First-principles data

With r2SCAN meta-GGA, we obtain for Na1 O3 Pt1 (space group R3̄) a quadrupole coupling size (O) of 6.60 MHz and a highest NQR line (O) of 1.85 MHz. With r2SCAN meta-GGA, we obtain for Ca2Cu15Al2 (space group R-3m) a quadrupole coupling size (Al) of 2.09 MHz and a highest NQR line (Al) of 0.626 MHz. With r2SCAN+U, we obtain for Cu3 O12 V4 (space group Im3̄) a quadrupole coupling size (V) of 1.70 MHz, a highest NQR line (V) of 0.364 MHz, a field gradient Vzz (O) of -3.64 ×10²¹ V/m², a field gradient's asymmetry (O) of 0.13, a quadrupole coupling size (O) of 2.25 MHz and a highest NQR line (O) of 0.673 MHz. Calculations on La4GeSbN (space group Cmcm) with r2SCAN+rVV10 yield a quadrupole coupling size (Sb) of 82.7 MHz, a highest NQR line (Sb) of 23.3 MHz, a field gradient Vzz (N) of 3.73 ×10²¹ V/m², a field gradient's asymmetry (N) of 0.03, a quadrupole coupling size (N) of 1.84 MHz and a highest NQR line (N) of 1.40 MHz.